DFT results

Within r2SCAN, the Co6Mn5Ge(01-14) surface [P-3m1] is found to have a surface formation energy of 2.3 J/m^2.
Within HSE06, V2Nb2BaO11 [R-3m] is found to have a calculated direct band gap of 3.58 eV.
GaCo2YC [Cmcm] was studied in r2SCAN, where its ΔE_f equals -0.3 eV per atom.
Within r²SCAN+rVV10, SnPOF7 [Pbca] is found to have a mass per unit volume of 3.44 g/cm3, a decomposition energy ΔE_d (compound minus competing phases) of 47 meV per atom and a cohesion energy of 4.25 eV per atom.
Ti24CN15 [R3] (without spin polarization) was studied in r2SCAN, where its volume per atom equals 11 Å³/atom.
Ca5Ge3O11 [P-1] was studied in r²SCAN+U, scaled to measurement, where its Mn²⁺ emission energy (r2SCAN+U) equals 1.95 eV.
Within DD-r²SCANH with spin-orbit coupling, chalcopyrite SnBeP2 is found to have a calculated band-gap energy of 1.6 eV.
Within DD-RSH-CAM with spin-orbit coupling, BeGeAs2 [I-42d] is found to have a calculated band-gap energy of 1.2 eV.